We ran DFT (PBEsol) on the band of the antisymmetric deformation of CH3 bonded to O (2 modes per cell) at the reacting site after the step O-HfCl3* + MeOH → O-HfCl2(OMe)* + HCl (earlier: HfCl4 binds at O-H and loses Cl as HCl) on α-cristobalite SiO₂(101) slab bearing 4.9 single silanols (≡Si-OH) per square nanometer of surface (cell area 1.6 nm²) (remark: such values missed their lab check in r2SCAN+rVV10; the product may have lower forms) and found that its intensity-weighted average harmonic wavenumber is 1423 cm⁻¹. We ran r2SCAN+rVV10 on a loss peak (mostly the O-H stretch of OH bonded to Hf) in the infrared difference spectrum (after less before, reacting groups only, field normal to the surface, 20 cm-1 line width) of the step O-H* + GaEt3 → O-GaEt2* + C2H6 on hydroxylated (1̄11) face of monoclinic-phase HfO₂ with singly coordinated OH at 2.3 nm⁻² and bridging OH at 2.3 nm⁻² (cell area 1.3 nm²) (remark: such values missed their lab check in r2SCAN+rVV10; the product may have lower forms) and found that its ω_harm is 3809 cm⁻¹.